Task: estimate the r2SCAN result for hexagonal NbMoN2 in P-6m2, hexagonal.
Answer: energy of formation -0.84 eV per atom